When diffusion of the Si self-interstitial along the coincidence interface of tetragonal MoSi2(110) with Si-terminated 3C-SiC(111) (matched at 4:9 surface cells, rotated by 0.1°, SiC strained by -2% and -2.3%) is calculated with RPBE (remark: the same calculation in r2SCAN missed its lab check; an idealized interface), the E$_{seg}$ relative to the same defect in bulk MoSi$_{2}$ (negative = bound) is -3.02 eV. When diffusion of the Si self-interstitial along the coincidence interface of tetragonal MoSi2(110) with bcc Ta(110) (3:7 lattice match, 24.7° rotation, strains of 1.4% and -3.1% in Ta) is calculated with RPBE (remark: the same calculation in r2SCAN missed its lab check; an idealized interface), the E$_{seg}$ relative to the same defect in bulk MoSi$_{2}$ (negative = bound) is -3.47 eV. When diffusion of the Mo self-interstitial along the coincidence interface of tetragonal MoSi2(110) with β-Si3N4(0001) (domain-matched at 3:1 surface unit cells, 29.9° twist, Si$_{3}$N$_{4}$ carrying strains of 3.1% and 2.8%) is calculated with RPBE (remark: the same calculation in r2SCAN missed its lab check; an idealized interface; metastable, as the host can rebuild around the defect), the E$_{seg}$ relative to the same defect in bulk MoSi$_{2}$ (negative = bound) is -6.69 eV.